Simulation summary

* T-phase (P42/nmc) ZrO₂ (101) film with 6 layers of metal ions and vacuum on both sides, hkl with respect to a = 3.6 Å, b = 3.6 Å, c = 5.2 Å, bare surfaces, 1 Hf on Zr sites per 45 Å² supercell, dopants in cation layer 2 from the surface: PBEsol on r2SCAN+rVV10 geometries (remark: not checked against measurements) solution energy (taking up monoclinic HfO2 and giving off monoclinic ZrO2) 0.054 eV per Hf, doping-induced change in the vacuum level difference (dopant-side surface minus opposite surface) 0.01 eV